Computed values

| Crystal | Space group | Case | Theory | Result |
|---|---|---|---|---|
| Cs2AuAs | Cmcm | under an applied pressure of 6 GPa | HISS+SOC | calculated lowest direct bandgap 1.326 eV |
| SmRh3C | Pm-3m | - | hybrid DFT (HSE06) | magnetic moment 1.0 Bohr magnetons per atom |
| Rb2Ag2HfS4 | C222 | - | DFT-PBEsol | lowest q = 0 optical phonon frequency ν_opt (minus sign if imaginary) 28.53 cm-1; average electronic part of the relative permittivity 4.756; n∞ (orientational average) 2.181 |
| Li2SiS3 | Cmc21 | at 4 GPa | DSH | calculated lowest direct bandgap 5.275 eV |